Computed values

compound  case  method  remark  ¹⁷O QCC (C_Q) [MHz]
amorphous InGaZnO4 (cooled at 3 K/ps)  O atom (bonded to 3 In and 1 Ga at 1.84 to 2.55 Å), defect-free, quenched sample 7  r²SCAN with semicore states  such values missed their lab check; a learned potential made the glass  3.61